[DFT-r2SCAN] a-InGaZnO4, In atom (bonded to 6 O; 3.50 Å from the defect) at interstitial H (charge -1; as H on metal; nearest metals Zn at 1.6 Å, Zn at 1.8 Å, Ga at 2.6 Å, Zn at 2.7 Å and In at 3.2 Å) (remark: not checked against measurements; a learned potential made the glass; usually not the lowest form at this charge; without the cell's charged background, about 0.2 eV higher per unit of positive charge; with the core hole its sign may differ): ΔEB(In 1s, initial state) with respect to the pristine-film In average = 0.03 eV, In 1s binding energy shift in the initial-state approximation, relative to the same atom without the defect = 0.03 eV